CuAlGe2P4 (I-4) / HISS / theoretical HISS band gap 1.84 eV / theoretical Eg^dir − Eg (HISS) 0.13 eV
monoclinic CuGaSi₂P₄ (Pc, No. 7) / HISS / theoretical HISS band gap 1.99 eV / theoretical Eg^dir − Eg (HISS) 0.07 eV